At the rev-vdW-DF2 level, c-CCCH<sub>2</sub>CH<sub>2</sub>CH(O)CHCH<sub>2</sub>CH<sub>2</sub>/Ir(211) (remark: this method missed its lab check) shows a reaction energy to form it from the gases H<sub>2</sub>O, CH<sub>4</sub> and H<sub>2</sub> of 5.92 eV.